Mg₆ZnIn₂ (space group P6̄2m), neutral Mg vacancy (12-fold site), 27-atom supercell by TM → density of states within about 0.4 eV of the Fermi level 0.414 states/eV per atom
RuSn₂ (space group I4/mcm) by SevenNet-l3i5 (machine-learned potential) → energy of formation -0.18 eV per atom